DFT results

Formula	Case	Functional	Remark	Result
amorphous InGaZnO4 (cooled at 270 K/ps)	Ga atom (bonded to 4 O at 1.79 to 1.89 Å), defect-free, quenched sample 7	r2SCAN with semicore states	such values missed their lab check; a learned potential made the glass	⁷¹Ga NMR quadrupolar coupling parameter C_Q -22.2 MHz
amorphous oxide of Ga and Zn in the atomic ratio 1:2	Ga atom (bonded to 4 O at 1.83 to 1.85 Å), defect-free quenched configuration #1	LAK on r2SCAN geometries	such values missed their lab check; a learned potential made the glass	⁷¹Ga NMR quadrupolar coupling parameter C_Q -8.0 MHz
amorphous oxide of In and Ga in the atomic ratio 1:5	Ga atom (bonded to 5 O; 3.85 Å from the defect) at an O vacancy holding one H (charge -1; as H on metal; the missing O was bonded to 1 In and 3 Ga; nearest metals Ga at 1.5 Å, Ga at 2.1 Å, Ga at 2.1 Å, In at 2.3 Å and In at 3.5 Å)	HSE06 on r2SCAN geometries	such values missed their lab check; a learned potential made the glass; metals trap two of the electrons, and in HSE06 such forms are almost never as stable as charge +1; the sign means little, as η is near 1	⁷¹Ga NMR quadrupolar coupling parameter C_Q -12.9 MHz
amorphous In-Ga oxide (In:Ga = 1:2)	Ga atom (bonded to 4 O; 3.72 Å from the defect) at an O vacancy (charge 0; the missing O was bonded to 1 In and 2 Ga; nearest metals Ga at 1.4 Å, Ga at 2.0 Å, In at 2.1 Å, Ga at 3.4 Å and Ga at 3.4 Å)	r²SCAN	such values missed their lab check; a learned potential made the glass; the sign means little, as η is near 1	⁷¹Ga NMR quadrupolar coupling parameter C_Q 14.7 MHz; η (EFG) 0.93